Computed values

V_O defect in the interface region of a-Al2O3 on a-SiO2 (5.9 Å from interface 2 in a-SiO2, coordinated by 2 Si) was studied in HISS (remark: one site in one model; not converged with the cell's size; the same calculation in HSE06 missed its lab check), where its +2/0 CTL referenced to the VBM of amorphous Al2O3 equals 2.49 eV.